Calculated properties

We ran DFT (PBEsol) on GaNb3C (Cmcm, no. 63) (remark: doubtful: two programs disagree under PBEsol) and found that its extinction coefficient at 589 nm is 2.887.

When InAl4AsP4 (Imm2) is calculated with hybrid DFT (HSE06), the volume is 21.8 Å³ per atom.

We ran r²SCAN+SOC on neutral Ag on the Pd site (Ag_Pd) in AgPd2W (P4/mmm, no. 123) (32-atom cell) and found that its density of states within about 0.4 eV of the Fermi energy is 0.513 states/eV per atom.

When substitutional Zn on the In site (Zn_In) in InIrY2 (P4/mmm, no. 123) (1 in 8) is calculated with hybrid DFT (HSE06), the density of states within about 0.4 eV of the Fermi energy is 0.449 states/eV per atom.

When Ru2VMg (110) (P4/mmm, no. 123) (8.4 Å film) is calculated with hybrid DFT (HSE06), the WF is 4.47 eV.

We ran hybrid DFT (HSE06) on Co2MoTi3 (P4/mmm, no. 123) and found that its calculated band gap is 0.00 eV.

When Al2Zn4Ca (101) (I4/mmm, no. 139) (4.1 Å film) is calculated with optB88-vdW (remark: doubtful), the WF is 4.60 eV.

When substitutional P on the As site (P_As) in CaSr2NAs (Imma, no. 74) (1 in 8) is calculated with DFT (r2SCAN), the energy of substitution is 0.36 eV.

We ran DFT (r2SCAN) on Na3BiO4 (I4/mmm) and found that its density is 5.564 g/cm³, its average nearest-neighbor distance is 2.185 Å and its avg. distance from Na to its 6 NNs is 2.410 Å.

We ran PET-MAD-S 1.6 (machine-learned potential) on Mg4Ca5SrBa6 (C2/m, no. 12) and found that its incompressibility is 13 GPa.

We ran DFT (PBEsol) on Ag2Au2Mg3 (0001) (R-3m, no. 166) (20.1 Å film) and found that its surface formation energy is 1.05 J/m2.

When substitutional P on the O site (P_O) (site 7 of 7) in CsHS2O7 (P-1, no. 2) (1 in 28) is calculated with DFT (r2SCAN), the net μ_spin per cell is 1 μB and the largest atomic spin magnetic moment is 0.450 μB.

We ran DFT (LDA) on SnIrS4 (C2/m, no. 12) (remark: doubtful: it includes the strain energy of another functional's geometry) and found that its ΔEf is -0.51 eV per atom.

We ran DFT (r2SCAN) on a (0001) slab of NiLi2O2 (about 10 Å thick) and found that its E_vac − E_CBM is 0.83 eV.

We ran PET-MAD-S 1.6 (machine-learned potential) on a neutral S vacancy (V_S) (site 1 of 3) in a sheet of PtHf2S3Se3 (27-atom cell, from the pure elements) and found that its ΔEf is 2.04 eV.

When Al2NiPtCo2 (P4mm, no. 99) is calculated with DFT (PBEsol), the elastic stiffness constant C13 is 181.2 GPa, the elastic stiffness constant C33 is 245.4 GPa, the elastic stiffness constant C44 is 152.1 GPa, the largest atomic spin magnetic moment is 1.230 μB, the Voigt-Reuss-Hill Poisson ratio ν_VRH is 0.300 and the longitudinal acoustic velocity (polycrystalline average) is 5.766 km/s.